First-principles data

Nb$_3$Zn in No. 223 was studied in PBEsol, where its formation energy from the elements equals 0.00 eV/atom.
MoWCr10 in Pmmm (1 + 1 superlattice) was studied in r²SCAN (remark: doubtful: a missing or small moment may come from starting with too little spin, or none), where its formation energy from the elements equals 0.29 eV/atom.
CdSc$_2$O in No. 166 was studied in AM05 (remark: doubtful: it includes the strain energy of another functional's geometry), where its formation energy from the elements equals -1.66 eV/atom.
Within rev-vdW-DF2, HfZrSe$_2$Te$_2$ in No. 164 (2 + 2 superlattice) is found to have a formation energy from the elements of -1.10 eV/atom.
Pt$_6$AgAu in No. 123 (1 + 1 superlattice) was studied in TM (remark: doubtful: it includes the strain energy of another functional's geometry), where its formation energy from the elements equals 0.04 eV/atom.
Lu$_4$Sb$_2$BiAs in No. 166 (2 + 2 superlattice) was studied in SOGGA11 (remark: doubtful: it includes the strain energy of another functional's geometry), where its formation energy from the elements equals -1.31 eV/atom.
Within vdW-DF2, monoclinic HfTiCo₂B₆ in C2/m (periodic 2/2 multilayer) is found to have a formation energy from the elements of -0.54 eV/atom.
D022 VNi3 in I4/mmm was studied in r²SCAN, where its formation energy from the elements equals -0.23 eV/atom.
ZrVCN in No. 51 was studied in HSE06, where its formation energy from the elements equals -0.93 eV/atom.
Within vdW-DF-cx, Cu$_2$Ni$_2$InSb in No. 115 (2 + 2 superlattice) is found to have a formation energy from the elements of 0.08 eV/atom.
TaOF$_2$ in No. 123 was studied in SCAN+rVV10 (remark: doubtful: it includes the strain energy of another functional's geometry), where its formation energy from the elements equals -2.93 eV/atom.
Within PBEsol, Ni2ZnHgGa2 in P-4m2 (2 + 2 superlattice) is found to have a formation energy from the elements of -0.18 eV/atom.
Within BEEF-vdW, ordered InTe$_{0.5}$Se$_{0.5}$ in No. 160 (remark: doubtful: it includes the strain energy of another functional's geometry) is found to have a formation energy from the elements of -0.34 eV/atom.
BaAg$_2$ in No. 191 was studied in SevenNet-0 (machine-learned potential), where its formation energy from the elements equals -0.34 eV/atom.
InAl2NAsP in Pm (1 + 1 superlattice) was studied in r²SCAN, where its formation energy from the elements equals -0.53 eV/atom.
RbKBa$_2$P$_2$ in No. 115 (1 + 1 superlattice) was studied in vdW-DF-cx, where its formation energy from the elements equals -0.69 eV/atom.
Ba$_2$LiCuAs$_2$ in No. 38 (2 + 2 superlattice) was studied in PET-MAD-S 1.6 (machine-learned potential), where its formation energy from the elements equals -0.95 eV/atom.
Within RPA@PBEsol, Nb2Fe in I4/mmm (remark: doubtful: it includes the strain energy of another functional's geometry) is found to have a formation energy from the elements of 0.04 eV/atom.
CrHfN$_2$ in No. 141 was studied in r2SCAN+rVV10, where its formation energy from the elements equals -1.43 eV/atom.
Within mBEEF, TiTcNiAl in F-43m (remark: doubtful: it includes the strain energy of another functional's geometry) is found to have a formation energy from the elements of -0.66 eV/atom.
Na2SrCaSb2 in P-4m2 (3 + 3 superlattice) was studied in vdW-DF (remark: doubtful: it includes the strain energy of another functional's geometry), where its formation energy from the elements equals -0.89 eV/atom.
Within PBEsol, Co2AlGaGe2 in Pmc21 (1 + 1 superlattice) is found to have a formation energy from the elements of -0.31 eV/atom.
CsBiTe$_2$ in No. 160 was studied in RPA@r2SCAN, where its formation energy from the elements equals -0.70 eV/atom.
Within PET-OMAD-S (machine-learned potential), CdHgMg$_4$S$_2$Te$_3$Se in No. 8 (2 + 2 superlattice) is found to have a formation energy from the elements of -0.81 eV/atom.
Within r²SCAN, Cr$_2$Fe$_4$CoRu in No. 115 (1 + 1 superlattice) (remark: doubtful: it includes the strain energy of another functional's geometry) is found to have a formation energy from the elements of 0.26 eV/atom.
TaMnNi2 in I4/mmm was studied in WC (remark: doubtful: it includes the strain energy of another functional's geometry), where its formation energy from the elements equals -0.21 eV/atom.
TaCoNiSi3 in R3m was studied in RPA@r2SCAN, where its formation energy from the elements equals -0.33 eV/atom.
IrRhSi2 in P21/m (1 + 1 superlattice) was studied in PBEsol, where its formation energy from the elements equals -0.82 eV/atom.
niobium diarsenide (NbAs$_2$) in No. 12 was studied in r²SCAN, where its formation energy from the elements equals -0.62 eV/atom.
Within HSE06, Mo$_4$Co$_2$CuNi in No. 25 (1 + 1 superlattice) (remark: doubtful: it includes the strain energy of another functional's geometry) is found to have a formation energy from the elements of 0.37 eV/atom.
ZrTiMn$_2$Co$_2$ in No. 115 (2 + 2 superlattice) was studied in r²SCAN (remark: doubtful), where its formation energy from the elements equals -0.22 eV/atom.
ordered AlP$_{0.5}$Sb$_{0.5}$ in No. 166 was studied in rMS-RPBEl (remark: doubtful: it includes the strain energy of another functional's geometry), where its formation energy from the elements equals -0.14 eV/atom.